First-principles data

crystal & case & functional & remark & domain wall formation energy (< 0 when stripe domains are lower in energy) [meV/Å] & wall width from the steepest gradient between rows [Å] & maximum polar displacement within a domain as a fraction of the single-domain value \\
\hline
an uncharged 180° domain wall in an SnS-type monolayer of SnGeS2 (Ge and S above, Sn and S below) & started on a row with a lower metal, two walls per 10 cells & r²SCAN+rVV10 & not checked against measurements; the wall may be at a saddle, and functionals differ widely & 126.83 & 3.9 & 1 \\
SnS-type SnGeTe2 monolayer with upper Ge–Te and lower Sn–Te sublayers, uncharged 180° domain wall & started between two rows, two walls per 10 cells & LDA & not checked against measurements; the wall may be at a saddle, and functionals differ widely & 19.45 & 10.8 & 0.93 \\
uncharged 180° domain wall in an SnS-type monolayer of Ge2STe (Ge and S above, Ge and Te below) & started between two rows, two walls per 10 cells & LDA & not checked against measurements; the wall may be at a saddle, and functionals differ widely & 56.78 & 4.4 & 0.99 \\
uncharged 180° domain wall in an SnS-type monolayer of Sn2SSe (Sn and S above, Sn and Se below) & started between two rows, two walls per 10 cells & r²SCAN+rVV10 & not checked against measurements; the wall may be at a saddle, and functionals differ widely & 55.93 & 5.1 & 1 \\
an uncharged 180° domain wall in an NbOI2-type monolayer of TiOBr2 & started between two chains, two walls per 4 cells & r²SCAN+rVV10 & not checked against measurements; the wall may be at a saddle, and functionals differ widely & 0.08 & 3.6 & 1 \\